{"formula": "Li2S", "sg": "P63/mmc", "xc": "PET-OMat-S (machine-learned potential)", "G_H [GPa]": 24.46, "Hill-averaged Young's modulus [GPa]": 60.64, "structural energy difference relative to the Fm3̄m form [meV per atom]": 174.3, "Poisson's ratio from the Hill-averaged bulk and shear moduli": 0.240, "aggregate compressional wave velocity V_P [km/s]": 6.641, "polycrystalline shear wave velocity [km/s]": 3.887}
{"formula": "InAl₄P₄Sb", "sg": "Imm2", "xc": "SevenNet-l3i5 (machine-learned potential)", "G_H [GPa]": 32.56, "Hill-averaged Young's modulus [GPa]": 83.89, "Poisson's ratio from the Hill-averaged bulk and shear moduli": 0.288, "theoretical Vickers hardness (H_v, empirical model) [GPa]": 4.916, "aggregate compressional wave velocity V_P [km/s]": 5.757, "polycrystalline shear wave velocity [km/s]": 3.139}